DFT results

At the RPBE//rev-vdW-DF2 level, an adlayer of NiCp on Ni(111) (1.32 nm² cell) (remark: not checked against measurements) shows an E_form per adsorbate (mean, 0.8 nm⁻², reference states Ni(s), CH₄(g), H₂(g)) of 6.38 eV, an E_form per adsorbate (mean, 1.5 nm⁻², reference states Ni(s), CH₄(g), H₂(g)) of 6.79 eV, an E_form per adsorbate (mean, 3.0 nm⁻², reference states Ni(s), CH₄(g), H₂(g)) of 6.83 eV, an E_form per adsorbate (mean, 3.8 nm⁻², reference states Ni(s), CH₄(g), H₂(g)) of 7.09 eV, an E_form per adsorbate (mean, 4.5 nm⁻², reference states Ni(s), CH₄(g), H₂(g)) of 7.58 eV and an E_form per adsorbate (mean, 5.3 nm⁻², reference states Ni(s), CH₄(g), H₂(g)) of 7.80 eV. At the GGA-PBEsol level, the band of the O-H stretch of hydrogen-bonded OH bonded to Si (the 2nd highest in wavenumber of 3 such; one mode per cell) at the reacting site before the step O-H* + HfCl4 → O-HfCl3* + HCl on a-SiO₂ with 4.1 surface OH sites per nm² (slab model with a cell area of 1.5 nm²) (remark: such values missed their lab check in r2SCAN+rVV10; one small patch, and a learned potential made the glass) shows an ω_harm of 3331 1/cm.